We ran r²SCAN on the (110) face of tetragonal Mg3ZnIn2 (space group P4/mmm, No. 123) (slab thickness = 6.7 Å) and found that its work function is 3.88 eV.
We ran r2SCAN+SOC on the (100) face of monoclinic Pd4Cu3Sn2 (space group C2/m, No. 12) (slab thickness = 8.0 Å) and found that its work function is 4.46 eV.
We ran r²SCAN on the (100) surface of CaRu2CP (space group Cmcm) (3.8 Å film) and found that its work function is 3.96 eV.
We ran r²SCAN on the (010) face of orthorhombic Ca2GaSi (space group Amm2, No. 38) (slab thickness = 4.4 Å) and found that its work function is 2.06 eV.
When the (010) surface of Mg2Au3Cu (space group Cmmm) (13.4 Å film) is calculated with PBEsol, the work function is 4.39 eV.
We ran r²SCAN on the (10-10) surface of Hf2Mn3Fe (space group P63/mmc) (12.5 Å film) and found that its work function is 3.91 eV.
When a (0001)-cut slab of Sc4Pd2Ag (roughly 15 angstroms thick, using the ordered phase's crystallographic axes) is calculated with HSE06, the work function is 2.75 eV.
We ran MS-PBEl on the (100) face of orthorhombic nickel bismuthide (space group Cmcm, No. 63) (slab thickness = 9.2 Å) and found that its work function is 4.30 eV.
When the (010) surface of ScRhGe (space group Pnma) (6.2 Å film) is calculated with PBEsol, the work function is 4.23 eV.
We ran PBEsol on the (100) face of monoclinic Nb5V (space group C2/m, No. 12) (slab thickness = 4.8 Å) and found that its work function is 3.76 eV.
When the (001) face of tetragonal TaNi4P2 (space group P42/mnm, No. 136) (slab thickness = 3.5 Å) is calculated with PBEsol, the work function is 4.83 eV.
We ran HSE06 on the (11-20) face of hexagonal LaHfGe3 (space group P63/mmc, No. 194) (slab thickness = 6.4 Å) and found that its work function is 4.25 eV.
When a (100)-cut slab of V2WSi2 (roughly 10 angstroms thick, using the ordered phase's crystallographic axes, outermost vanadium atoms replaced by tantalum) is calculated with rev-vdW-DF2, the work function is 4.64 eV.
We ran HSE06 on a (100)-cut slab of Y5P4S (t_film ≈ 9 Å, surface ∥ parent {310}_cubic, outermost Y → La) and found that its work function is 2.73 eV.
When a (100)-cut slab of MgYAl4 (approximately 9 Å in thickness, {11-20}-oriented in the parent hexagonal frame, cadmium in place of the outermost magnesium) is calculated with HSE06, the work function is 4.09 eV.
We ran HSE03 on the (110) face of cubic MgZrRuRh (space group F-43m, No. 216) (slab thickness = 8.9 Å) and found that its work function is 4.16 eV.
When the Cl_S defect in a sheet of Cu2VS4 (1-in-16 replacement) is calculated with r²SCAN, the work function is 6.02 eV.
We ran HSE06 on the (001) face of tetragonal Ba2AgO4 (space group I4/mmm, No. 139) (slab thickness = 6.4 Å) and found that its work function is 3.74 eV.
We ran HSE06 on the (100) face of orthorhombic Hf2WIrO8 (space group Cmm2, No. 35) (slab thickness = 10.2 Å) (remark: doubtful: the run may have ended in a false, metastable or unconverged electronic or spin state) and found that its work function is 5.77 eV.
When the (11-20) surface of ScZrP2 (space group R-3m) (5.5 Å film) is calculated with HSE06, the work function is 4.04 eV.
When a (100)-cut slab of MgRuGa (roughly 10 angstroms thick, using the ordered phase's crystallographic axes, outermost gallium atoms replaced by aluminum) is calculated with HISS, the work function is 4.25 eV.
When the (100) surface of BaYBi (space group I4/mmm) (9.8 Å film) is calculated with MVS, the work function is 2.95 eV.
We ran BLYP on the (001) face of orthorhombic OsGa2 (space group Fddd, No. 70) (slab thickness = 6.5 Å) and found that its work function is 4.06 eV.
We ran PBEsol on the (010) face of monoclinic SrZrPdTe3 (space group P21/m, No. 11) (slab thickness = 6.2 Å) and found that its work function is 4.16 eV.